DFT results

Compound	Case	Theory	Remark	Lowest single-hop barrier (charge +1, from H on metal to a hydroxyl) [eV]
an O vacancy holding one H in amorphous InGaZnO4 of low density (5.53 g/cm³)	mean over 3 sites with 1 Ga + 2 Zn around the site	HSE06	a learned potential made the glass; not checked against measurements	1.30